First-principles data

Task: estimate the RS-DDH+SOC result for Pb<sub>2</sub>Sn<sub>2</sub>HgS<sub>5</sub> (Cm, monoclinic) (-0.75% biaxial strain in the (010) plane).
Answer: calculated energy band gap 0.6 eV

Q: What does DFT (r2SCAN) give for In<sub>2</sub>At<sub>3</sub> (I4<sub>1</sub>/amd, tetragonal)?
A: The calculated energy band gap is 0.0 eV.

Task: estimate the TASK result for ScIn2AlN4 (C2/m).
Answer: calculated energy band gap 2.6 eV

Q: What does DFT (LDA) give for Cs<sub>2</sub>Rb<sub>4</sub>OTe<sub>2</sub> (C2/m, monoclinic)?
A: The calculated energy band gap is 1.3 eV.

Task: estimate the TASK result for SnSi<sub>7</sub> (I-42m, tetragonal) (-1% biaxial strain in the (001) plane).
Answer: calculated energy band gap 0.7 eV

Task: estimate the GW (G0W0@r²SCAN) result for Al<sub>3</sub>PAsSb (C222, orthorhombic) (-2% uniaxial strain along [010]).
Answer: calculated energy band gap 1.7 eV

When unstrained InGaZnO4 (R-3m) is measured, the band gap is 3.5 eV (single crystal).
Q: What does hybrid DFT (HSE06) give for IGZO (R3m, rhombohedral) (-3% biaxial strain in the (0001) plane, other dimensions held)?
A: The calculated energy band gap is 3.2 eV.

Task: estimate the MS0 result for WSn<sub>3</sub>S<sub>6</sub>Te<sub>2</sub> (P3m1, trigonal).
Answer: calculated energy band gap 0.0 eV

Q: What does hybrid DFT (HSE06) give for Lu<sub>2</sub>AsBi (R-3m, rhombohedral) (on the lattice of La2AsBi)?
A: The calculated energy band gap is 0.0 eV.

Task: estimate the hybrid DFT (HSE06) result for LaCoIn<sub>5</sub> (P4/mmm, tetragonal).
Answer: calculated energy band gap 0.0 eV

Q: What does hybrid DFT (HSE06) give for BaTeSe<sub>2</sub> (P4mm, tetragonal)?
A: The calculated energy band gap is 0.0 eV.

Q: What does hybrid DFT (HSE06) give for Li<sub>3</sub>NbSeTe<sub>3</sub> (R3m, rhombohedral)?
A: The calculated energy band gap is 0.9 eV.